DFT results

- clean TiN(100), reaction MoCl5 → MoCl4* + Cl* at a full inhibitor layer of pyrrole (bound by pyrrole → C4H4N* + ½ H2; 3.9 per nm²), less one molecule per cell,, 10 Pa gas pressure, 1.78 nm² cell: transition-state theory on optB88-vdW//r²SCAN+rVV10 (remark: not checked against measurements; from a constrained structure, not a true saddle; the inhibitors move aside, over an unknown barrier; with estimated vibrations) log10 of the backward rate constant (s⁻¹) at 400 °C 10.5, log10(forward TOF / s⁻¹) at 400 °C, without the back reaction 4.1
- amorphous HfO2 with 6.7 OH per nm², reaction O-H* + Hf(NEtMe)4 → O-Hf(NEtMe)3* + HNEtMe (Hf(NEtMe)4 = tetrakis(ethylmethylamido)hafnium) at a full inhibitor layer of acetylacetone (enol) (bound by Hacac + OH* → C5H7O2* + H2O; 3.3 per nm²), 1.19 nm² cell, gas at 10 Pa: transition-state theory on ωB97M-V//r²SCAN+rVV10 (remark: not checked against measurements; a surface atom is drawn up, over an unknown barrier; an unconfirmed saddle; one patch of a glass that a learned potential made; with estimated vibrations) log10 of the backward rate constant (s⁻¹) at 250 °C 4.5, log10 of the reactive sticking probability at 250 °C -21.7
- amorphous Al2O3 surface with an OH density of 7.2 nm⁻², reaction MoCl5 → MoCl4* + Cl* at a full inhibitor layer of pivalic acid (bound by tBuCOOH + OH* → C5H9O2* + H2O; 3.6 per nm²), less one molecule per cell,, 10 Pa gas pressure, 1.11 nm² cell: transition-state theory on HSE06-D3(BJ)//r²SCAN+rVV10 (remark: not checked against measurements; a surface atom is drawn up, over an unknown barrier; from a constrained structure, not a true saddle; in the adsorbed product the ligand only bridges to the surface; one patch of a glass that a learned potential made; other bonds change too; the constraint may raise the top; the slab has a lower form; with estimated vibrations) log10 of the backward rate constant (s⁻¹) at 400 °C -4.6
- W(110) (clean surface), reaction Hf(NMe2)4 → C8H23HfN4* + H* (by C-H scission; Hf(NMe2)4 = tetrakis(dimethylamido)hafnium) at a full inhibitor layer of hexafluoroacetylacetone (enol) (bound by Hhfac → C5HO2F6* + ½ H2; 2.0 per nm²), 10 Pa gas pressure, 1.48 nm² cell: transition-state theory on optB88-vdW//r²SCAN+rVV10 (remark: not checked against measurements; a product has no bond to the surface, and might desorb; the inhibitors move aside, over an unknown barrier; with estimated vibrations) log10 of the backward rate constant (s⁻¹) at 250 °C 3.8
- amorphous Si3N4 with 4.3 NH2 and 4.3 NH per 100 Å² of surface, reaction [C5H9O2]* + MoO2Cl2 → Cl* + [C5H9O2]MoO2Cl at a full inhibitor layer of pivalic acid (bound by tBuCOOH + NH2* → C5H9O2* + NH3; 3.4 per nm²), 10 Pa gas pressure, 1.16 nm² cell: transition-state theory on HSE06-D3(BJ)//r²SCAN+rVV10 (remark: not checked against measurements; a higher saddle may lie on the way; an unconfirmed saddle; its edge-sharing tetrahedra may be unusually reactive; one patch of a glass that a learned potential made; the by-product is still bonded; the slab has a lower form; with estimated vibrations) log10 of the backward rate constant (s⁻¹) at 400 °C 6.0
- amorphous SiO2 surface with an OH density of 4.1 nm⁻², reaction O-H* + SiH(NMe2)3 → O-SiH(NMe2)2* + HNMe2 (SiH(NMe2)3 = tris(dimethylamino)silane) at a full inhibitor layer of (dimethylamino)trimethylsilane (bound by SiMe3(NMe2) + H* → SiC3H9* + C2H7N; 2.8 per nm²), 10 Pa gas pressure, 1.45 nm² cell: transition-state theory on ωB97M-V//r²SCAN+rVV10 (remark: not checked against measurements; a higher saddle may lie on the way; an unconfirmed saddle; one patch of a glass that a learned potential made; the by-product is still bonded; the slab has a lower form; with estimated vibrations) log10 of the backward rate constant (s⁻¹) at 250 °C 7.3
- Mo(110) (clean surface), reaction MoCl5 → MoCl4* + Cl* at a full inhibitor layer of pyrrole (bound by pyrrole → C4H4N* + ½ H2; 4.6 per nm²), 10 Pa gas pressure, 1.54 nm² cell: transition-state theory on optB88-vdW//r²SCAN+rVV10 (remark: not checked against measurements; each molecule is taken to wait as the bound ion; from a constrained structure, not a true saddle; the inhibitors move aside, over an unknown barrier; the top may be a constrained point on the way into the layer; with estimated vibrations) log10 of the backward rate constant (s⁻¹) at 400 °C 1.9
- Ru(0001) (clean surface), reaction RuO4 → RuO3* + O* at a full inhibitor layer of trimethylamine (bound by NMe3 → C3H8N* + ½ H2; 3.2 per nm²), 10 Pa gas pressure, 1.57 nm² cell: transition-state theory on rev-vdW-DF2//r²SCAN+rVV10 (remark: not checked against measurements; from a constrained structure, not a true saddle; with estimated vibrations) log10 of the backward rate constant (s⁻¹) at 250 °C 8.9, log10 of the reactive sticking probability at 250 °C 0.0
- Cu(111) (clean surface), reaction [C5H9O2]* + HfCl4 → Cl* + [C5H9O2]HfCl3* at a full inhibitor layer of pivalic acid (bound by tBuCOOH → C5H9O2* + ½ H2; 3.4 per nm²), 10 Pa gas pressure, 1.48 nm² cell: transition-state theory on rev-vdW-DF2//r²SCAN+rVV10 (remark: not checked against measurements; a chelated product may be lower; a product has no bond to the surface, and might desorb; from a constrained structure, not a true saddle; the top may be a constrained point on the way into the layer; with estimated vibrations) log10 of the backward rate constant (s⁻¹) at 250 °C 1.3